{"compound": "GeSi5 (11-20) surface", "space_group": "P3m1", "system": "7.8 Å film with H-terminated surfaces", "method": "HSE06@PBE", "ionization potential [eV]": 5.11}
{"compound": "ordered Ge0.5Si0.5O2 (010) surface", "space_group": "P21/c", "system": "6.6-Å-thick slab", "method": "DFT (PBE)", "surface energy [J/m2]": 0.84}